Computed values

Q: What does r²SCAN+U give for strontium manganese niobium oxide (Sr2MnNbO6) [I4/m]?
A: The E_hull is 9 meV atom⁻¹ and the mass density is 5.56 g/cm3.

Task: estimate the r²SCAN+U result for double perovskite barium nickel tungstate.
Answer: E_hull 0.0 meV atom⁻¹ and mass density 7.70 g/cm3